r²SCAN+rVV10 run on wurtzite GaN with 4.17% Be and 4.17% Zr on the cation sublattice, zero stress, one Ga44Be2Zr2N48 special quasirandom structure (SQS), single-domain finished: e33^clamped-ion = -0.90 C/m2, ion-relaxation contribution to e33 = 1.76 C/m2, clamped-ion C33 = 452 GPa
r²SCAN+rVV10 run on polar orthorhombic (Pca21) HfO2 with Ho on 12.5% of the cation sites and compensating vacancies on 3.12% of the O sites, stress-free, one quasi-random Hf28Ho4O62 cell, single domain, axis 1 the long one and 3 along the polarization as counted from fluorite finished: e33^clamped-ion = 0.50 C/m2, ion-relaxation contribution to e33 = -1.22 C/m2, clamped-ion C33 = 434 GPa
r²SCAN+rVV10 run on Y,W-codoped polar orthorhombic HfO2 (Pca2₁) with 12.5% Y and 6.25% W on the cation sites, σ = 0, Hf26Y4W2O64 SQS (one configuration), monodomain, direction 1 = longest axis, direction 3 = +P defined from the fluorite structure finished: e33^clamped-ion = 0.59 C/m2, ion-relaxation contribution to e33 = -2.25 C/m2, clamped-ion C33 = 443 GPa
r²SCAN+rVV10 run on polar Pca2₁ phase of ZrO2 with 6.25 cat.% Sn, single-domain (111) epitaxial film at -2% in-plane biaxial strain, single Zr30Sn2O64 SQS, 1 ∥ long axis, 3 ∥ polarization defined relative to the fluorite phase finished: e33^clamped-ion = 0.64 C/m2, ion-relaxation contribution to e33 = -2.96 C/m2, clamped-ion C33 = 440 GPa
r²SCAN+rVV10 run on Ca-doped wurtzite ZnS with Ca on 41.7% of cation sites, zero stress, one Zn28Ca20S48 special quasirandom structure (SQS), single-domain finished: e33^clamped-ion = -0.39 C/m2, ion-relaxation contribution to e33 = 1.61 C/m2, clamped-ion C33 = 132 GPa